{"compound": "α-SnO", "space_group": "P4/nmm", "method": "r2SCAN+rVV10", "remark": "without scattering by electrons", "lattice thermal conductivity along the a axis at room temperature from the Boltzmann transport equation with r2SCAN [W/(m·K)]": 11.99, "phonon thermal conductivity along b at room temperature from r²SCAN Boltzmann transport calculations [W/(m·K)]": 11.99, "c-axis κ_lat at room temperature from first-principles Boltzmann transport (r²SCAN) [W/(m·K)]": 3.63, "isotopically pure average lattice thermal conductivity at room temperature (r2SCAN, BTE) [W/(m·K)]": 9.32, "r2SCAN Boltzmann-transport lattice thermal conductivity κ_l along the best-conducting direction at room temperature [W/(m·K)]": 11.99}
{"compound": "Ba2La2MgTi3O12", "space_group": "P1", "method": "DFT (r2SCAN)", "lattice thermal conductivity along the a axis at room temperature from the Boltzmann transport equation with r2SCAN [W/(m·K)]": 1.56, "phonon thermal conductivity along b at room temperature from r²SCAN Boltzmann transport calculations [W/(m·K)]": 1.51, "c-axis κ_lat at room temperature from first-principles Boltzmann transport (r²SCAN) [W/(m·K)]": 1.86, "cutoff MFP giving half of the total lattice thermal conductivity at room temperature by the BTE with the r2SCAN meta-GGA [nm]": 5.9, "isotopically pure average lattice thermal conductivity at room temperature (r2SCAN, BTE) [W/(m·K)]": 1.65, "τ_4ph⁻¹/τ_tot⁻¹ for heat-carrying modes (r2SCAN-BTE, T = 300 K) [%]": 17.9}
{"compound": "ferroelectric lithium metaniobate", "space_group": "R3c", "method": "DFT (r2SCAN)", "lattice thermal conductivity along the a axis at room temperature from the Boltzmann transport equation with r2SCAN [W/(m·K)]": 4.12, "phonon thermal conductivity along b at room temperature from r²SCAN Boltzmann transport calculations [W/(m·K)]": 4.12, "c-axis κ_lat at room temperature from first-principles Boltzmann transport (r²SCAN) [W/(m·K)]": 5.51, "cutoff MFP giving half of the total lattice thermal conductivity at room temperature by the BTE with the r2SCAN meta-GGA [nm]": 13.6, "isotopically pure average lattice thermal conductivity at room temperature (r2SCAN, BTE) [W/(m·K)]": 4.60, "τ_4ph⁻¹/τ_tot⁻¹ for heat-carrying modes (r2SCAN-BTE, T = 300 K) [%]": 7.9, "observed": "thermal conductivity 4.5 W/(m K) (single crystal, in the basal plane, 300 K), thermal conductivity 4.4 W/(m K) (single crystal, along c, 300 K)"}
{"compound": "SrWN3", "space_group": "P1", "method": "r2SCAN+rVV10", "lattice thermal conductivity along the a axis at room temperature from the Boltzmann transport equation with r2SCAN [W/(m·K)]": 9.57, "phonon thermal conductivity along b at room temperature from r²SCAN Boltzmann transport calculations [W/(m·K)]": 5.56, "c-axis κ_lat at room temperature from first-principles Boltzmann transport (r²SCAN) [W/(m·K)]": 5.42, "cutoff MFP giving half of the total lattice thermal conductivity at room temperature by the BTE with the r2SCAN meta-GGA [nm]": 34.3, "isotopically pure average lattice thermal conductivity at room temperature (r2SCAN, BTE) [W/(m·K)]": 7.19, "τ_4ph⁻¹/τ_tot⁻¹ for heat-carrying modes (r2SCAN-BTE, T = 300 K) [%]": 8.5}